Task: estimate the DFT (PBEsol) result for Ca3BC2 [P4_2/mnm].
Answer: crystallographic density D_x 2.56 g/cc and DOS(E_F) 0.52 per eV per atom

Task: estimate the r2SCAN meta-GGA result for Li5B2H2 [P-6m2].
Answer: crystallographic density D_x 0.93 g/cc, ΔE vs. competing phases 85 meV/atom, atomisation energy per atom 3.01 eV/atom and DOS(E_F) 0.22 per eV per atom

Task: estimate the r2SCAN meta-GGA result for Na3Sr3GaP4 [P6_3mc].
Answer: crystallographic density D_x 3.11 g/cc, ΔE vs. competing phases -24 meV/atom and atomisation energy per atom 3.23 eV/atom

Q: What does r2SCAN meta-GGA give for dolomite-type BaTi(BO3)2 [R-3]?
A: The crystallographic density D_x is 4.18 g/cc, the ΔE vs. competing phases is -8 meV/atom and the atomisation energy per atom is 6.67 eV/atom.

Task: estimate the DFT (PBEsol) result for LaAu2In2 [I4/mmm].
Answer: crystallographic density D_x 10.82 g/cc and DOS(E_F) 0.52 per eV per atom

Q: What does r2SCAN meta-GGA give for In6WO12 [R-3]?
A: The crystallographic density D_x is 7.55 g/cc, the ΔE vs. competing phases is 7 meV/atom and the atomisation energy per atom is 4.91 eV/atom.

Q: What does r²SCAN+rVV10 give for KIBr4 [I4/mcm]?
A: The crystallographic density D_x is 3.76 g/cc, the ΔE vs. competing phases is -5 meV/atom and the atomisation energy per atom is 2.10 eV/atom.

Task: estimate the r²SCAN+rVV10 result for Sr2MgO2Cl2 [I4/mmm].
Answer: crystallographic density D_x 4.06 g/cc, ΔE vs. competing phases 23 meV/atom and atomisation energy per atom 5.00 eV/atom